First-principles data

Experimentally, CoGeTe (Pbca) has a band gap of 0.6 eV (orthorhombic, approximate). At the r2SCAN+rVV10 level, CoGeTe (Pbca) shows a computed band gap of 0.25 eV.
According to r2SCAN+rVV10, the (11-20) face of W4C3 (R-3m) (7.5 Å film) has a computed band gap of 0.00 eV.
At the N12 level, the (100) face of Ti8Si (I4/mmm) (8.6 Å film) shows a computed band gap of 0.00 eV.
According to HISS, CdHg4SeTe4 (Imm2) has a computed band gap of 0.41 eV.
According to DFT-LDA, the (010) face of U2CrN3 (Immm) (5.5 Å film) has a computed band gap of 0.00 eV.
At the PBEsol+DMFT level, the (11-20) face of Co3Cu2Al2 (R3m) (3.9 Å film) shows a computed band gap of 0.00 eV.
According to HSE06 hybrid DFT, a (10-10) film of MgIr2Sn2 (about 12 Å thick (on the ordered crystal's own axes), with Co for the outermost Ir) has a computed band gap of 0.00 eV.
At the DFT-LDA level, Ni6AuZn5 (P2/m) shows a computed band gap of 0.00 eV.
At the TM level, WGe2 (Pnma) shows a computed band gap of 0.00 eV.
At the HISS level, the (110) face of Nb3Ru4Al (P4/mmm) (8.7 Å film) shows a computed band gap of 0.00 eV.
According to HSE06 hybrid DFT, BaTa2S6 (C2/m) has a computed band gap of 2.00 eV.
At the HSE06 hybrid DFT level, Y2Au2Hg3 (C2/m) shows a computed band gap of 0.00 eV.
At the r2SCAN+SOC level, CsF2 (I4/mmm) shows a computed band gap of 0.00 eV.
According to r2SCAN meta-GGA, Ba6As4BiSb (P31m) has a computed band gap of 0.38 eV.
At the HSE06 hybrid DFT level, Ti4In3 (P63/m) shows a computed band gap of 0.00 eV.
According to DFT-LDA, ZrAu (P4/nmm) has a computed band gap of 0.00 eV.
According to HSE06 hybrid DFT, the (001) surface of Co2PdNi6 (C2/m) (14.2 Å film) has a computed band gap of 0.00 eV.
At the HSE06 hybrid DFT level, Ag3Al5 (Cm) shows a computed band gap of 0.00 eV.
At the WC level, CsSnSb (P63mc) shows a computed band gap of 0.32 eV.
At the HISS level, ordered Zr1.5Ti0.5B (Cm) shows a computed band gap of 0.00 eV.
At the HISS level, the (001) face of YPt4Ge (Pmma) (13.7 Å film) shows a computed band gap of 0.00 eV.
According to r2SCAN meta-GGA, the (100) face of YRhAu2 (I-4m2) (8.3 Å film) (remark: doubtful: the gap is so narrow that the bands may be crossed or inverted) has a computed band gap of 0.02 eV.
At the HSEsol level, PbCl3 (Fm-3m) shows a computed band gap of 0.98 eV.
According to HSE06 hybrid DFT, a (0001)-oriented slab of Mg3YSc3 (about 13 Å thick (on the ordered crystal's own axes), with Zn for the outermost Mg) has a computed band gap of 0.00 eV.